{"compound": "Sr2LaY3Bi2Se12", "space_group": "Pc", "method": "r2SCAN", "density [g/cm³]": 5.62, "cohesive energy [eV/atom]": 4.44}
{"compound": "Rh₂Sn₆Ge", "space_group": "Pmmn", "method": "PBEsol", "density [g/cm³]": 7.98, "states at Fermi level [per eV per atom]": 0.39}
{"compound": "Mo4Co4Si7", "space_group": "I4/mmm", "method": "r2SCAN", "density [g/cm³]": 7.38, "energy above competing phases [meV/atom]": 23, "cohesive energy [eV/atom]": 5.37, "states at Fermi level [per eV per atom]": 0.47}
{"compound": "Ti₃Co₂GeC₃", "space_group": "P4/mmm", "method": "r2SCAN", "density [g/cm³]": 6.33, "cohesive energy [eV/atom]": 6.20, "states at Fermi level [per eV per atom]": 0.35}
{"compound": "CoV₂N₃", "space_group": "R3̄m", "method": "PBEsol", "density [g/cm³]": 6.91, "energy above competing phases [meV/atom]": 86, "states at Fermi level [per eV per atom]": 0.28}
{"compound": "Zn2InO4", "space_group": "Fd-3m", "method": "r2SCAN", "density [g/cm³]": 6.31, "energy above competing phases [meV/atom]": 186, "cohesive energy [eV/atom]": 3.80, "states at Fermi level [per eV per atom]": 0.39}
{"compound": "AuSbS₃", "space_group": "P2₁/m", "method": "r2SCAN+rVV10", "density [g/cm³]": 5.74, "energy above competing phases [meV/atom]": 84, "cohesive energy [eV/atom]": 3.28}
{"compound": "Al₈BC₆N", "space_group": "P3m1", "method": "r2SCAN+rVV10", "density [g/cm³]": 2.90, "cohesive energy [eV/atom]": 5.80}
{"compound": "MoP2S2", "space_group": "P-3m1", "method": "r2SCAN+rVV10", "density [g/cm³]": 3.82, "energy above competing phases [meV/atom]": 24, "cohesive energy [eV/atom]": 4.42}
{"compound": "CoHfS3", "space_group": "Pnma", "method": "r2SCAN+rVV10", "density [g/cm³]": 5.47, "energy above competing phases [meV/atom]": 145, "cohesive energy [eV/atom]": 5.32}
{"compound": "Mg2IrO4", "space_group": "C2/m", "method": "r2SCAN", "density [g/cm³]": 7.21, "cohesive energy [eV/atom]": 5.12, "states at Fermi level [per eV per atom]": 0.155}
{"compound": "HfRu₅Cu₂", "space_group": "P1", "method": "r2SCAN", "density [g/cm³]": 12.12, "energy above competing phases [meV/atom]": 75, "cohesive energy [eV/atom]": 5.85, "states at Fermi level [per eV per atom]": 0.58}